V_O complex with 2 N replacing 2 neighboring O, near the a-Al2O3/a-InGa3Zn2O8 interface, 0.3 Å into the a-InGa3Zn2O8 from interface 1 | HISS (remark: one site in one model; one charge is only metastable; the same calculation in HSE06 missed its lab check) | (0/-1) charge transition level above the VBM of amorphous InGa3Zn2O8: 4.46 eV | (0/-2) charge transition level above the VBM of amorphous InGa3Zn2O8: 4.18 eV | (-1/-2) charge transition level above the VBM of amorphous InGa3Zn2O8: 3.89 eV